First-principles data

formula; space group; system; functional; remark; result
a shorted capacitor of polar (Pca21) Hf0.5Zr0.5O2 (001) between Mo(110) electrodes; -; 8 cation planes thick, ordered alloy, bcc Mo strained to fit the film, abrupt single-domain model, polarization counted from cubic fluorite, with Zn in place of all the outermost cations and 1 O removed for each outermost cation at its top interface, polarized toward the top interface, at the interface that the polarization points away from; r2SCAN+rVV10; "not checked against measurements; the film became distorted at an interface"; "distance from the film's outermost cations to the electrode's first plane 2.79 Å; buckling of the electrode's first plane 0.28 Å; Bader charge of the nearer half of the electrode 3.15 e/nm²; mean Bader charge of the film's outermost O -1.25 e; greatest height of the film's O beyond its outermost cations 1.48 Å"
Mo(110) surface with a 1/2 ML (2×1) oxygen overlayer in threefold sites; -; "W atom (in Cl4W; bonded to 4 Cl, and to 2 O of the surface) of reacted WCl5 (split into Cl4W (on Mo and O) and Cl (on Mo)), coverage 0.89 per nm²"; PBEsol ΔSCF on r2SCAN+rVV10 geometries; "not checked against measurements; other products may be lower; about the mean of a spin-split line; less sure for a transition metal in a compound"; core-level W 4f7/2 binding-energy shift (relative to W bonded to 6 F in gaseous WF6, after adding the adsorbate-free surface's work function) -7.23 eV
interstitial O atom in the vicinity of the a-SiO2/a-InGaZnO4 interface; -; 5.1 Å into the amorphous InGaZnO4 from interface 1, bonded to 1 O at charge +2, bonded to 1 Ga + 1 In + 1 Zn at charge 0; DFT-HSE06; "one site in one model; a metastable level; the glass itself may hold the carrier; includes a wider rearrangement of the stack; not converged with the cell's size; its depth differs with its charge; this method missed its lab check; includes rebonding"; "vertical level above valence band of amorphous InGaZnO4 (charge +1 to +2) 0.01 eV; relaxation energy after the vertical transition (charge +1 to +2) 1.88 eV; mass-weighted displacement ΔQ between the charge states (+2/+1) 10.2 amu^½ Å"
Si(100)-(2×1):H with one H bonded to each Si of every dimer; -; band of the Si-H stretch of SiH bonded to three Si (3 modes per cell) at the reacting site after the step Si-H* + Hf(OMe)4 → Si-Hf(OMe)3* + MeOH, 1.2 nm² cell; rev-vdW-DF2; "not checked against measurements; the product may have lower forms"; infrared intensity (per cell, field normal to the surface) 51 km/mol
low-cristobalite SiO2(101) (single-silanol coverage: 4.9 nm⁻²); -; "band of the antisymmetric Mo-Cl stretch of Cl bonded to Mo (the lower in wavenumber of 2 such; one mode per cell) at the reacting site before the step O-MoCl4* + AlMe3 → O-MoMeCl3* + AlMe2Cl (earlier: MoCl5 binds at O-H and loses Cl as HCl), 1.6 nm² cell"; DFT-PBEsol; -; mean length of the stretching bonds 2.277 Å
gold (111) surface, bare before adsorption, with 3.4 × 10¹⁴ Cl atoms/cm² adsorbed; -; removal of one surface atom as AuCl(g), 0.87 nm² cell; rev-vdW-DF2//r2SCAN+rVV10; "not checked against measurements; an upper bound"; removal energy (at the easiest site found, with any ligands taken from the surface) 3.15 eV
clean GaN(10-10); -; "C atom (bonded to 3 H and Al; one of 2 alike) of intact adsorbed AlMe2Cl, coverage 1.01 per nm²"; PBEsol ΔSCF on r2SCAN+rVV10 geometries; "its lab check passed, but had no case like this; at best metastable, as a reacted form is lower"; core-level C 1s binding energy (from the vacuum level of the adsorbate-free surface, calibrated to one measured line) 287.90 eV
zinc-blende GaP; F-43m; N on P's site next to O on P's site, charge 0, Cs symmetry, local vibrational mode: the highest of 5; RPBE at r2SCAN's lattice; -; harmonic wavenumber (64-site cell, one k-point) 487 cm-1
TaN; #187; Rh diffusing by the vacancy mechanism, on Ta's site, paired with a vacancy of Ta; PBEsol on r2SCAN geometries; not checked against measurements; solute-vacancy binding energy (positive if they attract) 0.92 eV
the reaction CH3CH2OH* → CH3CHOH* + H* on Ir(111) precovered with 1.9 hfac per nm²; -; 1.61 nm² cell, hfac: hexafluoroacetylacetonate; harmonic transition-state theory on RPBE//rev-vdW-DF2; the barrier may be too high, as the path starts above the reactants' lowest state; log10 of the backward rate constant in s⁻¹ (300 °C, per site at unit coverages) 10.5
clean MgO(100) surface; -; ordered monolayer of the carboxylic acid C7H6O2 (R-COOH → RCOO* + H*, R = phenyl, H* on a surface anion), 3.79 molecules per nm², 2 per cell; optB88-vdW on rev-vdW-DF2 geometries; not checked against measurements; reaction energy per molecule (from the uncoated surface and the gas, negative if favourable) -2.03 eV
a free-standing (001) film of 6 cation layers cut from monoclinic (P21/c) HfO2; -; 2×1 cell, bare, doped with 1 Al for Hf and 1 F for O per 53 Å² cell, dopants in the second cation layer; one-shot HSE06 on r2SCAN+rVV10 orbitals and geometries; "not checked against measurements; the k-mesh can miss a band edge"; "ionisation energy (face near the dopants) 8.19 eV; ionisation energy (far face) 8.17 eV; electron affinity (face near the dopants) 2.80 eV; electron affinity (far face) 2.78 eV; theoretical band gap (counting any surface states) 5.39 eV"